Computed values

Formula; Space group; Case; Theory; Remark; Density of states within about 0.2 eV of the Fermi level [states/eV per atom]
LuBiO₂; No. 166; -; HSE06; -; 0.099
(010) LaN₂ surface; No. 15; 6.1 Å thick; optPBE-vdW; -; 0.550
(100) TaNbIn surface; No. 107; 6.9 Å thick; PBEsol; -; 1.216
RhAg8; I4/mmm; (001) surface, 8.1 Å film; r2SCAN+SOC; doubtful; 0.302